DFT results

* L21 TiRu$_{2}$Al: GGA-PBE E$_{f}$ -0.74 eV/atom
* ordered Hf$_{0.5}$Zr$_{0.25}$Ti$_{0.25}$O$_{2}$ in No. 6, -2.4% biaxial strain in the (001) plane: PET-MAD-S 1.6 (machine-learned potential) energy relative to the unstrained structure 10.72 meV per atom, ⟨σ$_{∥}$⟩ (tension positive) -6.674 GPa
* GaIn2PAs2 in P3m1: GGA-PBEsol theoretical energy band gap 0.00 eV
* AlB7P8 in P-6m2, at 1.5 GPa: PET-MAD-S 1.6+D3(BJ) (machine-learned potential) average volume per atom 16.0 Å³ per atom